Simulation summary

According to DFT (r2SCAN), the (101) surface of Ba3Y2O6 (I4/mmm) (12.8 Å film) has a VBM depth below vacuum of 4.2 eV. According to DFT (r2SCAN), a sheet of ZrBrCl (R3m) (2 layers) (remark: doubtful) has a VBM depth below vacuum of 4.2 eV. According to DFT (r2SCAN), the (100) surface of Li2RuSnO6 (Pnn2) (4.9 Å film) has a VBM depth below vacuum of 6.1 eV. According to DFT (r2SCAN), the monoclinic Ag2AuGaF6(010) surface (C2/m, #12) (t_film = 4.3 Å) has a VBM depth below vacuum of 6.6 eV. At the LAK level, the tetragonal Al2CO(110) surface (I-42d, #122) (t_film = 4.7 Å) shows a VBM depth below vacuum of 4.9 eV. At the HISS level, the tetragonal NiAsO4(110) surface (I41md, #109) (t_film = 13.2 Å) shows a VBM depth below vacuum of 9.3 eV. At the HISS+SOC level, the trigonal Sr3P2(10-10) surface (P-3m1, #164) (t_film = 17.6 Å) shows a VBM depth below vacuum of 3.9 eV. According to hybrid DFT (HSE06), the rhombohedral InSbSe2(10-10) surface (R-3m, #166) (t_film = 7.2 Å) has a VBM depth below vacuum of 4.9 eV.